Mn_Al at the Σ3 (111)[1-10] STGB in CsCl-type RuAl, Γ = 1/0.62 atoms/nm²; RPBE (remark: not checked against measurements); lowest segregation energy, referenced to a substitutional site in bulk RuAl (negative values favour segregation): 0.04 eV
Mn substituting for Al at the metastable form of the coincidence interface of RuAl(110) with O-terminated α-quartz SiO2(0001), area per solute 1.26 nm², supercell with 10:6 surface cells, rotation angle 0°, in-plane strains in SiO2 of 1.1% and -1%; PBEsol (remark: not checked against measurements; an idealized interface, with no sites tried inside the SiO2; the partner has distorted; the clean interface may be only metastable; the interface was relaxed in a higher electronic state); lowest segregation energy, referenced to a substitutional site in bulk RuAl (negative values favour segregation): 0.25 eV
S substituting for Al at the coincidence interface of RuAl(110) with N-terminated TiN(111), Al replaced by a solute atom 3.0 Å from the interface, coverage one solute per 1.64 nm², 13 and 21 surface cells matched, relative rotation 11.3°, TiN strained 1.7% and -1.2%; r2SCAN (remark: not checked against measurements; an idealized interface, with no sites tried inside the TiN); E_seg vs. substitutional solute in bulk RuAl (E_seg < 0: segregation favored): 0.01 eV